Formula & Space group & Method & Result \\
\hline
As$_{4}$Cu$_{4}$La$_{3}$O$_{2}$ & #139 & DFT-r2SCAN & CIELAB lightness L* 75; CIELAB a* (+ red, − green) -4; color parameter b* 5; colour coordinate C* (CIELAB) 6 \\
AuCo$_{2}$MnN & #123 & DFT-r2SCAN & unscreened free-electron (Drude) plasma energy 3.78 eV; lowest principal unscreened plasma frequency 3.11 eV; solar absorptance at zero transmittance 48 %; luminous transmittance T$_{lum}$ for a 10 nm thin film 23 %; hyperbolic bandwidth 0.00 eV; average interband contribution to Im(ε) in the 800–2500 nm range 21 \\
Al$_{2}$HfPt & #63 & DFT-r2SCAN & orbital-resolved DOS at E$_{F}$ for Hf 5d (eV⁻¹ per Hf atom) 0.67; orbital-resolved DOS at E$_{F}$ for Pt 5d (eV⁻¹ per Pt atom) 0.14; orbital-resolved DOS at E$_{F}$ for Al 3p (eV⁻¹ per Al atom) 0.15 \\
Co$_{6}$Ge$_{6}$Mg & #191 & DFT-r2SCAN & unscreened free-electron (Drude) plasma energy 3.89 eV; lowest principal unscreened plasma frequency 1.92 eV; solar absorptance at zero transmittance 47 %; luminous transmittance T$_{lum}$ for a 10 nm thin film 31 %; average interband contribution to Im(ε) in the 800–2500 nm range 21 \\
Cd$_{2}$Cl$_{9}$Cs$_{3}$Cu & #12 & r2SCAN+U+rVV10 & magnetic moment per atom 0.00 μB/atom \\
Cl$_{6}$Li$_{2}$NaTl & #146 & r2SCAN + spin-orbit coupling & spin-orbit-induced spin splitting in the valence band 32 meV; spin-orbit-induced spin splitting in the conduction band 0.00 meV \\
La2Ru3 & Cmce & DFT-r2SCAN & shortest Ru–Ru distance 2.47 angstrom; nearest-neighbour bond length d(La–Ru) 2.98 angstrom \\
Cl$_{5}$CuMnTl & #15 & DFT-HSE06 & maximum absolute local magnetic moment on Mn (atomic-sphere integration) 4.41 μ_B; maximum absolute local magnetic moment on Cu (atomic-sphere integration) 0.65 μ_B \\
Fe2NiIr5 & I4/mmm & DFT-r2SCAN & orbital-resolved DOS at E$_{F}$ for Fe 3d (eV⁻¹ per Fe atom) 0.37; orbital-resolved DOS at E$_{F}$ for Ni 3d (eV⁻¹ per Ni atom) 0.68; orbital-resolved DOS at E$_{F}$ for Ir 5d (eV⁻¹ per Ir atom) 0.88 \\
CeKSe$_{2}$ & #166 & r2SCAN+rVV10 shifted to the HSE06 gap & static index of refraction (electronic only) 2.07; high-frequency dielectric constant ε$_{∞}$ 4.27; refractive index at 589 nm 2.13; double refraction at long wavelengths 0.109; birefringence value (Δn) at λ = 589 nm 0.129; Abbe value 21 \\
Sc$_{2}$Sn$_{4}$Ti$_{3}$ & #14 & DFT-r2SCAN & average QTAIM atomic volume of Sc 12.9 Å3; average QTAIM atomic volume of Ti 12.9 Å3; average QTAIM atomic volume of Sn 31.4 Å3 \\
NiPt2Ge3 & C2/m & DFT-r2SCAN & formation enthalpy -0.38 eV atom⁻¹ \\